[r2SCAN meta-GGA] monoclinic Ac2 Mg1 O6 Zr1 (P21/c, monoclinic): Ac 6d PDOS per atom integrated over occupied states = 1.1, occupied Ac 6d band centre relative to the VBM = -2.08 eV, Ac 5f PDOS per atom integrated over occupied states = 0.4, occupied Ac 5f band centre relative to the VBM = -1.55 eV, Zr 4d PDOS per atom integrated over occupied states = 1.8, occupied Zr 4d band centre relative to the VBM = -2.53 eV